First-principles data

ordered Hf0.5Zr0.5SeH2 (space group Pm, No. 6) | AM05 | energy of mixing from HfSeH2 and ZrSeH2 in the R3m structure: -0.402 meV/atom